r2SCAN meta-GGA predicts that W on Ga's site with added H near the interface of amorphous HfO2 on amorphous InGa3Zn2O8 (1.5 Å into the amorphous InGa3Zn2O8 from interface 1) (remark: one site in one model; shallow levels aren't counted; includes a wider rearrangement of the stack) has a Fermi-level-independent charge state in the band gap of amorphous InGa₃Zn₂O₈ of 4 e.

r2SCAN meta-GGA gives oxygen vacancy with incorporated hydrogen near the interface between amorphous Al₂O₃ and the amorphous InGa₃Zn₂O₈ beneath it (0.7 Å from interface 1 on the amorphous Al₂O₃ side) (remark: one site in one model; shallow levels aren't counted; the passivant doesn't stay bonded at the defect; includes a wider rearrangement of the stack) a Fermi-level-independent charge state in the band gap of amorphous InGa₃Zn₂O₈ of 3 e.